Calculated properties

Compound & Space group & System & Theory & Remark & Enthalpy of formation [eV/atom] & observed \\
\hline
TaAsCl & P$\bar{6}$m2 & P-6m2 order with 0% unlike pairs & DFT (PBE) & doubtful: it includes the strain energy of another functional's geometry & -0.5 & - \\
Pb$_{2}$HfSnO$_{6}$ & P4/mmm & - & PW91 & doubtful: it includes the strain energy of another functional's geometry & -1.9 & - \\
ZrVMnOs & F$\bar{4}$3m & - & PET-OMat-S (machine-learned potential) & - & -0.2 & - \\
Mn$_{2}$Co$_{3}$Ni$_{3}$ & P$\bar{4}$m2 & - & MACE-MPA-0 (machine-learned potential) & - & 0.0 & - \\
Fe$_{2}$Co$_{2}$Au$_{3}$ & I4mm & - & DFT-LDA & doubtful: it includes the strain energy of another functional's geometry & 0.2 & - \\
ordered Sr$_{0.5}$Ca$_{0.5}$NbO$_{3}$ & P4/mmm & - & DFT (PBE) & doubtful: it includes the strain energy of another functional's geometry & -2.8 & - \\
Ti$_{3}$CrN$_{4}$ & Pm$\bar{3}$m & - & vdW-DF-C09 & - & -2.0 & - \\
La$_{2}$NiSi$_{3}$ & P$\bar{6}$m2 & - & PET-OMat-S (machine-learned potential) & - & -0.7 & - \\
In$_{3}$As$_{2}$Sb & Cm & Cm order with 44% unlike pairs & DFT (PBEsol) & - & -0.1 & - \\
LiAu$_{7}$O$_{4}$ & C2/m & - & DFT (PBEsol) & - & -0.2 & - \\
boron phosphide & R$\bar{3}$m & - & RPBE+D3 & - & -0.4 & BP (cubic, F-43m): formation enthalpy -29 kcal/mol (295 K, from violet phosphorus) \\
MgAg$_{2}$SiTe$_{4}$ & Aem2 & - & DFT (PBEsol) & - & -0.2 & - \\
ordered Mg$_{0.75}$Zn$_{0.25}$O & Cmmm & - & optB86b-vdW & - & -2.6 & - \\
cadmium silicon arsenide & R3m & - & SCAN & doubtful: it includes the strain energy of another functional's geometry & 0.0 & CdSiAs2 (I-42d): formation enthalpy -74.5 kJ/mol \\
PVO$_{4}$ & I4$_{1}$/a & - & MS2 & doubtful: it includes the strain energy of another functional's geometry & -2.1 & - \\
Hf2TiVO8 & Pm & - & DFT (PBEsol) & - & -3.0 & - \\
Mn$_{2}$HfO$_{4}$ & P4$_{1}$22 & - & PBE+U & - & -2.9 & - \\
InAl$_{4}$GaN$_{6}$ & P3m1 & - & r2SCAN+rVV10 & - & -1.2 & - \\
ordered CsTlBr$_{1.5}$Cl$_{1.5}$ & Fmm2 & - & DFT (PBEsol) & - & -1.3 & - \\
Sr6CN2Te & P4/mmm & - & DFT (PBEsol) & - & -0.4 & - \\
ordered Ba$_{0.5}$Sr$_{0.5}$Hf$_{0.5}$Ti$_{0.5}$O$_{3}$ & Pmm2 & - & MACE-MPA-0 (machine-learned potential) & - & -3.4 & - \\
Sn$_{2}$CSi & P$\bar{4}$m2 & - & r2SCAN meta-GGA & - & 0.7 & - \\
HfAg$_{3}$C & Pm$\bar{3}$m & - & DFT (PBEsol) & - & 0.9 & - \\
In2GaPAs2 & Imm2 & - & PBE+D3(BJ) & doubtful: it includes the strain energy of another functional's geometry & -0.2 & - \\